An O atom (bonded to 1 In, 1 Ga and 1 Zn; 3.59 Å from the defect) at interstitial H (charge -1; as H on metal; nearest metals In at 1.7 Å, In at 3.0 Å, Ga at 3.2 Å, In at 3.3 Å and Zn at 3.6 Å) in amorphous InGaZnO4 of low density (4.75 g/cm³) was studied in LAK on r2SCAN geometries (remark: such values missed their lab check; a learned potential made the glass; usually not the lowest form at this charge), where its ¹⁷O C_Q equals -4.64 MHz.